Q: What does r2SCAN+rVV10 give for the etch step CF4(g) → CF3 (on 1 O) + F (on 1 Sn) (CF4 breaking its C-F bond) on bare rutile SnO2(110) slab (1.29 nm² surface cell) (remark: sensitive to the slab's thickness; charges from the smooth valence density)?
A: The total Bader charge of the gas-derived atoms at the transition state is -0.01 e and the q_Bader summed over the atoms from the gas (adsorbed product state) is -0.17 e.

Q: What does r2SCAN+rVV10 give for the etch step HCl(g) → Cl (on 1 Cu) + H (on 1 O), with the surface's Cu-Cu formed, and Cu-Cu parted (HCl splitting its H-Cl bond, starting over Cu and O) on clean Cu2O(111) (1.24 nm² surface cell) (remark: the surface is metastable, as it has a lower form; charges from the smooth valence density)?
A: The q_Bader summed over the atoms from the gas (adsorbed product state) is 0.09 e.

Q: What does r2SCAN+rVV10 give for the etch step (*N)2SiCl2 + HCl(g) → (*N)SiCl3 + *NH (HCl breaking the Si-N back bond; once the site has reacted with 1 HCl; the site also has a dative bond to *NH2) on (0001) surface of β-Si3N4 terminated by Cl (6.0 nm⁻²) and NH (6.0 nm⁻²) (1.50 nm² surface cell) (remark: other bonds change too; the saddle covers only a later part of the step; charges from the smooth valence density)?
A: The total Bader charge of the gas-derived atoms at the transition state is -0.06 e.

Task: estimate the r2SCAN+rVV10 result for the reaction SiH3(NiPr2) → SiH3* + NiPr2* (dissociative adsorption) on bare (-111) surface of monoclinic ZrO2 (1.33 nm² supercell) (remark: charges from the smooth valence density).
Answer: total Bader charge of the atoms that came from the gas, at the transition state 0.18 e and total atomic charge from Bader analysis of the atoms that came from the gas, products adsorbed 0.18 e

Task: estimate the r2SCAN+rVV10 result for the etch step CCl4(g) → CCl3 (on 2 Mg) + Cl (on 2 Mg), where the CCl3 is held only through its Cl, with no bond from its C to the surface (CCl4 breaking its C-Cl bond) on clean MgO(100) (1.41 nm² surface cell) (remark: the saddle may be that of another motion; charges from the smooth valence density).
Answer: total Bader charge of the gas-derived atoms at the transition state -0.53 e

Task: estimate the r2SCAN+rVV10 result for the etch step (*O)2Si(OH)2 + H2O(g) → (*O)Si(OH)3 + *OH (H2O breaking the Si-O back bond, with a neighbouring group of the surface as the proton's relay; once the site has reacted with 1 H2O) on α-quartz SiO2(10-10) with 7.6 vicinal silanols per nm² (1.31 nm² surface cell) (remark: charges from the smooth valence density).
Answer: total Bader charge of the gas-derived atoms at the transition state -0.03 e and q_Bader summed over the atoms from the gas (adsorbed product state) -0.09 e

Task: estimate the r2SCAN+rVV10 result for the etch step *AlCl + Cl2(g) → *AlCl-Cl + Cl (on 1 Al), where Cl is shared with Al (Cl2 splitting its Cl-Cl bond; once the site has reacted with 1 Cl2) on bare AlN(10-10) (0.93 nm² cell) (remark: the product is barely a minimum; charges from the smooth valence density).
Answer: q_Bader summed over the atoms from the gas (adsorbed product state) -1.63 e

Q: What does r2SCAN+rVV10 give for the reaction AsH2C(CH3)3(g) → AsHC(CH3)3* + H* (dissociative adsorption; AsHC(CH3)3 goes to the In atom and H to the P atom) at two top atoms that face each other across a trough (bare In and bare P) on bare (110) face of InP (1.47 nm² supercell) (remark: charges from the smooth valence density)?
A: The total Bader charge of the atoms that came from the gas, at the transition state is -0.09 e and the total atomic charge from Bader analysis of the atoms that came from the gas, products adsorbed is -0.65 e.